GeH3BCl5AsSi in P21/m (at 1 GPa) was studied in r2SCAN+D3(BJ), where its atomic volume equals 22.1 Å³/atom.